{"compound": "Au2CuIn", "space_group": "P4/mmm", "system": "+3% (001) biaxial strain, out-of-plane dimension fixed", "method": "GGA-PBE", "D(E) averaged from about 0.2 eV below to about 0.2 eV above EF [states/eV per atom]": 0.307, "mean magnitude of the group velocity on the Fermi surface [10⁵ m/s]": 11.13, "mean in-plane stress (negative in compression) [GPa]": 5.405}
{"compound": "AlGa3O6", "space_group": "R3", "method": "GGA-PBE", "cell volume per atom [A^3/atom]": 9.7}
{"compound": "As2MgSi", "space_group": "R-3m", "method": "WC", "D(E) averaged from about 0.2 eV below to about 0.2 eV above EF [states/eV per atom]": 0.402, "mean magnitude of the group velocity on the Fermi surface [10⁵ m/s]": 6.558}
{"compound": "CoW", "space_group": "Pmma", "method": "GGA-PBEsol", "D(E) averaged from about 0.2 eV below to about 0.2 eV above EF [states/eV per atom]": 0.853, "mean magnitude of the group velocity on the Fermi surface [10⁵ m/s]": 3.756}